Simulation summary

At the HSE level, Ni_Al^{×} (9-fold site) in Al5NiLa3 (space group No. 157) (27-atom cell) shows a near-Fermi-level density of states (DOS, window half-width ≈ 0.4 eV) of 0.434 states/eV per atom.